Relaxed structures from a DFT study of interstitial B at the Si core of the Frank partial of vacancy type in SiC (P63mc)

They can include metastable forms and reference structures, such as a clean host or a free molecule. Learned potentials proposed many of the starting structures, and made any amorphous part.

The defect in the perfect supercell (BC384Si384, charge -1), relaxed in r2SCAN:
769
Lattice="15.992 -20.1532 0 15.992 20.1532 0 0 0 12.3107" pbc="T T T"
C 15.998 -18.287 0.022
Si 15.992 -15.12 0.003
C 10.659 -13.228 0.003
C 15.993 -13.229 0.001
Si 14.216 -12.601 0.004
Si 19.548 -12.602 0
C 8.884 -10.701 0.001
C 14.215 -10.705 0.002
C 19.547 -10.704 0
Si 10.662 -10.08 0.001
Si 15.993 -10.084 0.002
Si 21.323 -10.08 -0.001
C 10.662 -8.191 0
C 15.992 -8.193 0.001
C 21.321 -8.191 0.001
Si 7.108 -7.556 0
Si 12.44 -7.561 0.001
Si 17.769 -7.563 0.001
Si 23.097 -7.56 0.002
C 7.111 -5.663 -0.001
C 12.442 -5.666 0
C 17.769 -5.667 0.002
C 23.095 -5.665 0.004
Si 15.993 -5.043 0.001
Si 21.319 -5.042 0.003
Si 26.647 -5.04 0.004
C 15.994 -3.154 0.001
C 21.317 -3.153 0.004
C 26.641 -3.153 0.005
Si 14.219 -2.522 -0.001
Si 19.543 -2.522 0.002
Si 24.866 -2.521 0.005
C 19.541 -0.627 0.002
C 24.857 -0.627 0.005
Si 15.995 -0.002 0
Si 21.316 -0.002 0.004
Si 26.634 -0.004 0.006
C 15.996 1.887 0.001
C 21.318 1.887 0.004
C 26.638 1.886 0.005
Si 17.771 2.519 0.002
Si 23.095 2.519 0.005
Si 28.418 2.512 0.007
C 17.771 4.414 0.002
C 23.096 4.414 0.004
C 28.423 4.41 0.005
Si 15.996 5.037 0.001
Si 21.322 5.038 0.003
Si 26.651 5.035 0.005
C 15.994 6.926 0.001
C 21.322 6.927 0.002
Si 14.217 7.557 0
Si 19.546 7.559 0.001
Si 24.876 7.557 0.002
C 14.215 9.45 0.001
C 8.885 9.453 -0.001
C 19.546 9.453 0.001
Si 10.661 10.075 0.001
Si 15.992 10.075 0.001
Si 21.322 10.079 0.001
C 10.658 11.962 0.002
C 15.989 11.961 0
C 21.322 11.968 0.001
Si 12.435 12.593 0.003
Si 17.767 12.598 0.001
C 12.431 14.487 0.004
C 15.096 -15.74 1.535
Si 13.325 -15.12 1.543
Si 18.664 -15.138 1.544
C 13.324 -13.229 1.542
C 18.662 -13.236 1.538
Si 11.55 -12.599 1.542
Si 16.884 -12.606 1.542
C 11.549 -10.703 1.541
C 16.881 -10.707 1.54
C 22.213 -10.699 1.539
Si 7.996 -10.077 1.54
Si 13.328 -10.082 1.541
Si 18.657 -10.083 1.54
C 7.997 -8.19 1.538
C 13.327 -8.192 1.54
C 18.657 -8.193 1.54
C 23.986 -8.189 1.541
Si 9.774 -7.559 1.539
Si 15.104 -7.563 1.54
Si 20.433 -7.561 1.54
Si 25.762 -7.558 1.541
C 9.778 -5.665 1.538
C 15.105 -5.667 1.54
C 20.432 -5.666 1.541
C 25.759 -5.665 1.543
Si 8.001 -5.039 1.537
Si 13.33 -5.043 1.539
Si 18.656 -5.043 1.54
Si 23.983 -5.041 1.543
C 8.01 -3.152 1.535
C 13.332 -3.154 1.538
C 18.655 -3.154 1.541
C 23.979 -3.153 1.544
C 29.305 -3.15 1.548
C 2.635 -3.107 1.531
Si 6.234 -2.518 1.534
Si 11.557 -2.521 1.537
Si 16.881 -2.522 1.54
Si 22.205 -2.521 1.543
Si 27.528 -2.519 1.547
C 6.267 -0.62 1.526
C 11.563 -0.626 1.535
C 16.881 -0.627 1.539
C 22.2 -0.626 1.543
C 27.508 -0.627 1.548
Si 8.031 0.004 1.531
Si 13.336 -0.002 1.537
Si 18.656 -0.002 1.541
Si 23.976 -0.002 1.545
Si 3.162 0.161 1.482
C 8.023 1.894 1.533
C 13.336 1.887 1.538
C 18.657 1.887 1.541
C 23.979 1.887 1.544
C 29.293 1.882 1.543
C 2.797 2.025 1.484
Si 9.792 2.522 1.535
Si 15.11 2.518 1.539
Si 20.433 2.519 1.542
Si 25.758 2.516 1.546
Si 4.527 2.594 1.523
C 9.787 4.416 1.537
C 15.109 4.413 1.539
C 20.434 4.414 1.542
C 25.76 4.413 1.544
C 4.491 4.467 1.534
Si 8.01 5.043 1.536
Si 13.333 5.037 1.538
Si 18.659 5.038 1.541
Si 23.986 5.037 1.543
C 8.003 6.93 1.537
C 13.33 6.925 1.539
C 18.658 6.927 1.54
C 23.986 6.926 1.541
Si 6.224 7.561 1.538
Si 11.552 7.557 1.538
Si 16.882 7.558 1.54
Si 22.211 7.559 1.541
C 11.549 9.45 1.54
C 16.881 9.451 1.54
C 22.21 9.454 1.54
Si 7.996 10.076 1.539
Si 13.325 10.073 1.54
Si 18.657 10.078 1.54
C 13.322 11.959 1.541
C 18.655 11.965 1.539
Si 15.098 12.59 1.541
Si 20.43 12.604 1.538
C 15.093 14.477 1.541
C 20.427 14.501 1.536
Si 13.32 15.115 1.544
Si 18.645 15.137 1.536
Si 16.782 17.568 1.532
C 16.358 19.332 1.545
Si 15.075 -17.638 1.553
Si 29.289 -0.01 1.56
B 1.499 -0.051 2.073
Si 17.749 -17.757 3.039
C 15.901 -18.229 3.1
C 17.765 -15.782 3.067
Si 15.999 -15.139 3.079
C 10.659 -13.228 3.081
C 15.992 -13.237 3.079
C 21.332 -13.214 3.082
Si 14.217 -12.604 3.08
Si 19.547 -12.603 3.077
C 8.884 -10.701 3.079
C 14.215 -10.706 3.079
C 19.546 -10.705 3.078
Si 10.661 -10.079 3.079
Si 15.993 -10.085 3.079
Si 21.322 -10.081 3.079
C 10.662 -8.19 3.078
C 15.992 -8.194 3.079
C 21.321 -8.191 3.079
Si 7.109 -7.557 3.077
Si 12.44 -7.561 3.078
Si 17.768 -7.563 3.079
Si 23.097 -7.56 3.08
C 7.112 -5.666 3.075
C 12.442 -5.666 3.078
C 17.769 -5.667 3.079
C 23.095 -5.665 3.081
Si 5.335 -5.037 3.074
Si 10.665 -5.041 3.077
Si 15.993 -5.043 3.079
Si 21.32 -5.042 3.08
Si 26.647 -5.04 3.083
C 5.344 -3.158 3.07
C 10.671 -3.153 3.076
C 15.994 -3.154 3.078
C 21.317 -3.153 3.081
C 26.64 -3.153 3.086
Si 3.571 -2.508 3.067
Si 8.895 -2.519 3.075
Si 14.219 -2.522 3.077
Si 19.543 -2.522 3.08
Si 24.866 -2.52 3.084
C 3.719 -0.639 3.12
C 8.909 -0.624 3.075
C 14.222 -0.627 3.076
C 19.541 -0.627 3.08
C 24.855 -0.626 3.085
Si 5.429 0.008 3.102
Si 10.679 -0.001 3.075
Si 15.995 -0.002 3.078
Si 21.316 -0.002 3.081
Si 26.632 -0.004 3.091
C 5.374 1.903 3.072
C 10.678 1.889 3.076
C 15.997 1.887 3.078
C 21.318 1.887 3.081
C 26.638 1.886 3.087
Si 7.138 2.529 3.078
Si 12.45 2.519 3.077
Si 17.771 2.519 3.079
Si 23.095 2.518 3.083
Si 28.421 2.514 3.089
C 7.129 4.423 3.077
C 12.447 4.414 3.078
C 17.771 4.414 3.079
C 23.097 4.414 3.082
C 28.425 4.412 3.084
Si 10.67 5.038 3.077
Si 15.996 5.038 3.078
Si 21.322 5.038 3.081
Si 26.652 5.035 3.083
Si 5.35 5.054 3.081
C 10.666 6.926 3.077
C 15.994 6.926 3.078
C 21.322 6.927 3.079
Si 8.888 7.558 3.078
Si 14.217 7.557 3.078
Si 19.546 7.559 3.079
Si 24.876 7.557 3.08
C 14.215 9.45 3.079
C 8.885 9.452 3.078
C 19.546 9.453 3.078
Si 10.661 10.075 3.079
Si 15.992 10.075 3.079
Si 21.322 10.08 3.078
C 10.658 11.962 3.08
C 15.99 11.961 3.08
C 21.322 11.968 3.076
Si 12.435 12.594 3.081
Si 17.767 12.599 3.076
C 12.431 14.486 3.083
C 17.762 14.492 3.075
Si 15.974 15.095 3.092
C 15.96 16.959 3.105
Si 14.19 17.645 3.099
C 30.091 -0.62 3.151
Si 31.881 0.024 3.169
Si 2.615 0.001 4.527
Si 15.065 -17.618 4.633
C 15.092 -15.727 4.631
Si 13.321 -15.115 4.625
Si 18.648 -15.141 4.596
C 13.322 -13.226 4.62
C 18.657 -13.239 4.612
Si 11.548 -12.597 4.619
Si 16.882 -12.607 4.615
C 11.548 -10.702 4.618
C 16.881 -10.707 4.617
C 22.213 -10.699 4.619
Si 7.996 -10.077 4.617
Si 13.327 -10.082 4.618
Si 18.657 -10.084 4.616
C 7.996 -8.189 4.617
C 13.327 -8.192 4.617
C 18.656 -8.193 4.617
C 23.986 -8.19 4.619
Si 9.774 -7.559 4.617
Si 15.104 -7.563 4.617
Si 20.432 -7.561 4.618
Si 25.762 -7.559 4.619
C 9.777 -5.665 4.616
C 15.105 -5.667 4.617
C 20.432 -5.666 4.619
C 25.758 -5.666 4.621
Si 8 -5.039 4.614
Si 13.33 -5.043 4.617
Si 18.656 -5.043 4.618
Si 23.983 -5.041 4.621
C 8.008 -3.153 4.613
C 13.333 -3.154 4.616
C 18.655 -3.154 4.618
C 23.978 -3.153 4.622
C 29.296 -3.16 4.632
C 2.661 -3.142 4.605
Si 6.231 -2.516 4.612
Si 11.557 -2.521 4.615
Si 16.881 -2.522 4.617
Si 22.204 -2.521 4.62
Si 27.523 -2.52 4.631
C 6.283 -0.624 4.636
C 11.564 -0.626 4.615
C 16.882 -0.627 4.616
C 22.199 -0.626 4.621
C 27.485 -0.628 4.647
Si 8.035 0.001 4.626
Si 13.336 -0.002 4.615
Si 18.656 -0.002 4.618
Si 23.974 -0.002 4.625
C 2.662 1.878 4.601
C 8.021 1.89 4.616
C 13.337 1.887 4.616
C 18.657 1.887 4.618
C 23.977 1.887 4.623
C 29.282 1.892 4.644
Si 4.44 2.512 4.599
Si 9.79 2.521 4.617
Si 15.11 2.518 4.617
Si 20.433 2.519 4.62
Si 25.756 2.517 4.626
C 4.446 4.411 4.606
C 9.786 4.415 4.616
C 15.109 4.413 4.617
C 20.434 4.414 4.619
C 25.76 4.414 4.623
Si 8.007 5.039 4.617
Si 13.333 5.037 4.617
Si 18.659 5.038 4.618
Si 23.986 5.038 4.621
C 8.002 6.929 4.617
C 13.33 6.925 4.617
C 18.658 6.927 4.618
C 23.986 6.927 4.619
Si 6.223 7.561 4.619
Si 11.552 7.556 4.617
Si 16.882 7.558 4.617
Si 22.21 7.559 4.618
C 11.549 9.45 4.617
C 16.881 9.451 4.617
C 22.21 9.454 4.617
Si 7.996 10.076 4.618
Si 13.325 10.073 4.618
Si 18.657 10.078 4.617
C 13.321 11.958 4.619
C 18.656 11.966 4.616
Si 15.097 12.587 4.622
Si 20.432 12.601 4.616
C 15.089 14.472 4.628
C 20.433 14.493 4.613
Si 13.316 15.11 4.625
Si 18.653 15.124 4.611
Si 16.857 17.619 4.627
C 0.835 -0.664 4.672
Si 29.251 0.002 4.662
Si 17.762 -17.647 6.136
C 17.765 -15.747 6.149
C 5.331 -3.146 6.148
Si 3.548 -2.504 6.143
C 3.541 -0.619 6.12
Si 5.325 -0.003 6.139
C 5.335 1.887 6.142
Si 7.113 2.516 6.147
Si 5.33 5.031 6.147
C 15.977 -18.272 6.16
Si 15.99 -15.119 6.16
C 10.658 -13.226 6.159
C 15.993 -13.228 6.159
C 21.325 -13.23 6.153
Si 14.216 -12.6 6.158
Si 19.545 -12.607 6.15
C 8.883 -10.7 6.157
C 14.215 -10.704 6.157
C 19.546 -10.707 6.154
Si 10.661 -10.079 6.157
Si 15.993 -10.084 6.156
Si 21.321 -10.081 6.156
C 10.662 -8.19 6.156
C 15.992 -8.193 6.156
C 21.32 -8.191 6.157
Si 7.107 -7.555 6.155
Si 12.44 -7.561 6.156
Si 17.769 -7.563 6.156
Si 23.096 -7.56 6.157
C 7.108 -5.661 6.153
C 12.441 -5.666 6.155
C 17.769 -5.667 6.157
C 23.094 -5.666 6.158
Si 5.329 -5.033 6.151
Si 10.665 -5.041 6.154
Si 15.993 -5.043 6.156
Si 21.319 -5.042 6.158
Si 26.645 -5.042 6.162
C 10.67 -3.153 6.154
C 15.995 -3.154 6.156
C 21.316 -3.153 6.159
C 26.636 -3.156 6.166
Si 8.894 -2.52 6.153
Si 14.22 -2.522 6.155
Si 19.542 -2.522 6.157
Si 24.863 -2.521 6.164
C 8.915 -0.626 6.159
C 14.224 -0.627 6.154
C 19.539 -0.627 6.157
C 24.848 -0.627 6.17
C 30.177 -0.629 6.179
Si 10.682 -0.002 6.156
Si 15.997 -0.002 6.155
Si 21.314 -0.002 6.159
Si 26.621 -0.001 6.176
Si 31.961 -0.015 6.184
C 10.678 1.887 6.154
C 15.998 1.887 6.155
C 21.317 1.888 6.159
C 26.632 1.889 6.171
Si 12.45 2.519 6.155
Si 17.772 2.519 6.157
Si 23.093 2.519 6.161
Si 28.41 2.52 6.173
C 7.113 4.413 6.151
C 12.447 4.413 6.155
C 17.772 4.414 6.157
C 23.096 4.415 6.16
C 28.42 4.416 6.165
Si 10.669 5.037 6.155
Si 15.996 5.037 6.156
Si 21.322 5.039 6.158
Si 26.648 5.038 6.162
C 10.666 6.926 6.155
C 15.995 6.925 6.156
C 21.322 6.928 6.157
Si 8.888 7.557 6.155
Si 14.218 7.556 6.156
Si 19.546 7.559 6.156
Si 24.875 7.558 6.158
C 14.216 9.45 6.156
C 8.885 9.451 6.156
C 19.545 9.453 6.156
Si 10.661 10.074 6.156
Si 15.993 10.074 6.157
Si 21.322 10.079 6.156
C 10.657 11.961 6.158
C 15.991 11.959 6.159
C 21.322 11.967 6.155
Si 12.434 12.592 6.159
Si 17.767 12.598 6.154
C 12.427 14.483 6.162
C 17.765 14.491 6.152
Si 15.981 15.106 6.162
C 15.976 16.984 6.168
Si 14.2 17.63 6.165
Si 15.098 -17.641 7.702
C 15.099 -15.743 7.701
Si 13.324 -15.119 7.7
Si 18.656 -15.126 7.686
C 13.326 -13.228 7.698
C 18.658 -13.233 7.692
Si 11.55 -12.598 7.697
Si 16.882 -12.602 7.696
C 11.549 -10.702 7.696
C 16.881 -10.705 7.696
C 22.211 -10.704 7.693
Si 7.995 -10.076 7.695
Si 13.328 -10.082 7.696
Si 18.658 -10.084 7.694
C 7.996 -8.188 7.694
C 13.328 -8.192 7.695
C 18.657 -8.193 7.695
C 23.984 -8.191 7.696
Si 9.773 -7.558 7.694
Si 15.105 -7.562 7.695
Si 20.432 -7.561 7.695
Si 25.76 -7.561 7.697
C 9.775 -5.663 7.693
C 15.106 -5.667 7.695
C 20.431 -5.666 7.697
C 25.755 -5.668 7.699
Si 7.997 -5.037 7.692
Si 13.33 -5.043 7.694
Si 18.656 -5.043 7.696
Si 23.981 -5.042 7.698
C 13.334 -3.154 7.693
C 18.655 -3.154 7.696
C 23.975 -3.154 7.7
C 29.304 -3.157 7.704
C 2.663 -3.149 7.688
C 8.001 -3.149 7.69
Si 6.22 -2.515 7.686
Si 11.559 -2.522 7.692
Si 16.881 -2.522 7.695
Si 22.201 -2.521 7.698
Si 27.528 -2.522 7.702
C 0.882 -0.629 7.715
C 6.227 -0.623 7.68
C 11.572 -0.627 7.691
C 16.882 -0.627 7.695
C 22.193 -0.626 7.7
C 27.52 -0.627 7.708
Si 2.666 -0.006 7.67
Si 8.007 -0.002 7.685
Si 13.341 -0.002 7.692
Si 18.655 -0.002 7.696
Si 23.966 -0.001 7.702
Si 29.302 -0.003 7.709
C 2.663 1.884 7.681
C 8.007 1.887 7.686
C 13.339 1.887 7.692
C 18.657 1.887 7.696
C 23.974 1.889 7.702
C 29.306 1.887 7.707
Si 4.442 2.513 7.681
Si 9.783 2.518 7.689
Si 15.111 2.519 7.694
Si 20.432 2.519 7.698
Si 25.751 2.521 7.705
C 4.445 4.41 7.689
C 9.78 4.413 7.691
C 15.11 4.413 7.695
C 20.434 4.414 7.697
C 25.757 4.416 7.701
Si 8 5.035 7.69
Si 13.334 5.037 7.693
Si 18.659 5.038 7.696
Si 23.984 5.039 7.699
C 8 6.925 7.692
C 13.331 6.925 7.694
C 18.659 6.926 7.695
C 23.985 6.928 7.697
Si 6.22 7.553 7.691
Si 11.553 7.557 7.693
Si 16.882 7.557 7.695
Si 22.21 7.559 7.696
C 11.55 9.45 7.695
C 16.882 9.449 7.695
C 22.21 9.454 7.695
Si 7.995 10.074 7.694
Si 13.327 10.073 7.695
Si 18.657 10.078 7.695
C 13.323 11.959 7.697
C 18.656 11.966 7.694
Si 15.1 12.591 7.697
Si 20.433 12.6 7.693
C 15.094 14.48 7.7
C 20.433 14.493 7.692
Si 13.318 15.11 7.7
Si 18.653 15.12 7.691
Si 16.872 17.63 7.698
C 15.99 -18.271 9.243
Si 17.772 -17.643 9.224
C 17.771 -15.745 9.229
Si 15.992 -15.125 9.237
C 10.659 -13.227 9.236
C 15.993 -13.232 9.236
C 21.327 -13.228 9.23
Si 14.216 -12.601 9.236
Si 19.547 -12.602 9.23
C 8.884 -10.701 9.234
C 14.216 -10.705 9.235
C 19.547 -10.705 9.232
Si 10.662 -10.079 9.234
Si 15.993 -10.083 9.235
Si 21.322 -10.08 9.232
C 10.662 -8.19 9.233
C 15.992 -8.193 9.234
C 21.32 -8.191 9.234
Si 7.107 -7.555 9.233
Si 12.439 -7.561 9.233
Si 17.769 -7.563 9.234
Si 23.096 -7.56 9.235
C 7.109 -5.661 9.231
C 12.441 -5.666 9.233
C 17.769 -5.667 9.234
C 23.094 -5.666 9.237
Si 5.33 -5.034 9.23
Si 10.665 -5.041 9.232
Si 15.993 -5.043 9.234
Si 21.319 -5.042 9.236
Si 26.644 -5.043 9.236
C 10.67 -3.153 9.23
C 15.995 -3.154 9.234
C 21.316 -3.153 9.237
C 26.636 -3.156 9.237
C 5.334 -3.147 9.228
Si 3.553 -2.514 9.226
Si 8.894 -2.519 9.226
Si 14.22 -2.522 9.232
Si 19.542 -2.522 9.236
Si 24.863 -2.521 9.237
C 3.56 -0.622 9.216
C 8.914 -0.626 9.216
C 14.224 -0.627 9.232
C 19.539 -0.627 9.236
C 24.852 -0.626 9.236
C 30.195 -0.627 9.244
Si 5.342 -0.001 9.218
Si 10.681 -0.002 9.223
Si 15.997 -0.002 9.233
Si 21.313 -0.002 9.238
Si 26.626 -0.001 9.236
C 5.342 1.888 9.222
C 10.678 1.887 9.226
C 15.998 1.887 9.233
C 21.316 1.888 9.238
C 26.64 1.889 9.241
Si 7.118 2.518 9.225
Si 12.45 2.519 9.229
Si 17.771 2.519 9.235
Si 23.091 2.519 9.239
Si 28.423 2.52 9.242
C 7.115 4.414 9.229
C 12.447 4.413 9.231
C 17.772 4.413 9.235
C 23.095 4.415 9.238
C 28.424 4.415 9.239
Si 5.334 5.034 9.228
Si 10.67 5.037 9.229
Si 15.996 5.037 9.234
Si 21.321 5.039 9.236
Si 26.649 5.037 9.239
C 10.666 6.926 9.231
C 15.995 6.925 9.234
C 21.322 6.928 9.235
Si 8.888 7.557 9.23
Si 14.218 7.556 9.233
Si 19.546 7.559 9.234
Si 24.876 7.558 9.236
C 14.216 9.449 9.234
C 8.885 9.451 9.232
C 19.545 9.453 9.234
Si 10.661 10.074 9.233
Si 15.993 10.073 9.233
Si 21.322 10.079 9.234
C 10.657 11.961 9.235
C 15.992 11.958 9.233
C 21.322 11.967 9.233
Si 12.433 12.591 9.235
Si 17.767 12.598 9.233
C 12.426 14.482 9.235
C 17.765 14.492 9.232
Si 15.983 15.11 9.235
C 15.983 16.997 9.238
Si 14.203 17.631 9.24
Si 15.991 20.146 9.25
C 6.282 -0.624 10.731
Si 8.038 0.001 10.749
Si 15.105 -17.645 10.786
C 15.102 -15.747 10.777
Si 13.325 -15.123 10.778
Si 18.659 -15.12 10.769
C 13.326 -13.231 10.775
C 18.66 -13.229 10.77
Si 11.55 -12.599 10.775
Si 16.882 -12.602 10.774
C 11.55 -10.703 10.773
C 16.881 -10.705 10.773
C 22.213 -10.698 10.769
Si 7.996 -10.076 10.773
Si 13.328 -10.082 10.774
Si 18.658 -10.083 10.772
C 7.996 -8.188 10.772
C 13.328 -8.192 10.773
C 18.657 -8.193 10.773
C 23.986 -8.19 10.773
Si 9.774 -7.559 10.772
Si 15.104 -7.562 10.773
Si 20.433 -7.561 10.773
Si 25.762 -7.559 10.774
C 9.777 -5.665 10.771
C 15.105 -5.667 10.773
C 20.431 -5.666 10.774
C 25.758 -5.666 10.776
Si 8 -5.039 10.77
Si 13.33 -5.043 10.772
Si 18.656 -5.043 10.774
Si 23.982 -5.041 10.775
C 8.008 -3.153 10.767
C 13.333 -3.154 10.771
C 18.655 -3.154 10.774
C 23.978 -3.153 10.777
C 29.296 -3.16 10.77
C 2.666 -3.146 10.77
Si 6.232 -2.517 10.763
Si 11.557 -2.521 10.769
Si 16.881 -2.522 10.773
Si 22.204 -2.521 10.776
Si 27.524 -2.522 10.773
C 0.892 -0.634 10.799
C 11.564 -0.626 10.766
C 16.881 -0.627 10.773
C 22.199 -0.626 10.776
C 27.5 -0.628 10.767
Si 2.678 0.002 10.764
Si 13.337 -0.002 10.769
Si 18.655 -0.002 10.774
Si 23.974 -0.002 10.777
Si 29.27 -0.002 10.762
C 2.678 1.886 10.758
C 8.025 1.891 10.758
C 13.337 1.887 10.769
C 18.657 1.887 10.774
C 23.977 1.888 10.777
C 29.308 1.888 10.778
Si 4.459 2.52 10.765
Si 9.793 2.521 10.763
Si 15.11 2.518 10.771
Si 20.432 2.519 10.776
Si 25.755 2.518 10.778
C 4.451 4.417 10.771
C 9.786 4.416 10.767
C 15.109 4.413 10.772
C 20.433 4.414 10.775
C 25.759 4.414 10.777
Si 8.008 5.04 10.765
Si 13.333 5.037 10.771
Si 18.659 5.038 10.774
Si 23.985 5.038 10.776
C 8.002 6.929 10.767
C 13.33 6.925 10.771
C 18.658 6.927 10.773
C 23.986 6.927 10.774
Si 6.224 7.562 10.765
Si 11.552 7.556 10.771
Si 16.882 7.557 10.773
Si 22.21 7.559 10.774
C 11.549 9.449 10.772
C 16.881 9.45 10.773
C 22.21 9.454 10.773
Si 7.996 10.076 10.771
Si 13.325 10.072 10.773
Si 18.657 10.078 10.773
C 13.321 11.957 10.774
C 18.656 11.966 10.772
Si 15.097 12.585 10.769
Si 20.433 12.6 10.771
C 15.089 14.47 10.763
C 20.434 14.493 10.77
Si 13.315 15.108 10.772
Si 18.655 15.12 10.771
Si 16.872 17.623 10.781
C 3.689 -0.626 12.215
Si 17.793 -17.635 12.298
C 17.769 -15.739 12.303
C 21.333 -13.213 12.302
Si 5.333 -5.034 12.309
Si 10.666 -5.041 12.309
C 5.341 -3.15 12.307
C 10.671 -3.153 12.308
Si 3.564 -2.505 12.303
Si 8.896 -2.519 12.306
C 8.911 -0.624 12.3
C 14.222 -0.627 12.309
C 30.114 -0.63 12.281
Si 5.429 0.008 12.26
Si 10.68 0 12.305
Si 31.887 -0.031 12.287
C 5.383 1.903 12.291
C 10.678 1.889 12.305
Si 7.145 2.528 12.296
Si 12.45 2.519 12.308
C 7.13 4.423 12.303
C 12.448 4.414 12.309
Si 10.671 5.039 12.308
Si 5.352 5.057 12.301
C 10.666 6.926 12.309
Si 8.888 7.558 12.308
C 17.762 14.491 12.309
Si 15.972 15.088 12.299
C 15.954 16.951 12.284
Si 14.188 17.629 12.308
